{"compound": "β-ZrF4(-111)", "system": "ligand transfer F* + SiCl3(CH3) → Cl* + SiFCl2(CH3), which hands Cl to a top Zr atom (originally bonded to 6 F), 1.80 nm² cell", "method": "r2SCAN+rVV10", "Bader charge on the reacting Zr atom in the transition state [e]": 2.86, "Bader charge on the reacting F atom in the transition state [e]": -0.80, "Bader charge on the reacting Si atom in the transition state [e]": 2.99, "Bader charge on the reacting Cl atom in the transition state [e]": -0.69}